DFT results

formula & symmetry & theory & energy of formation [eV per atom] \\
\hline
Pb(OH)$_2$·H$_2$O & P4bm, no. 100 & r2SCAN+rVV10 & -1.03 \\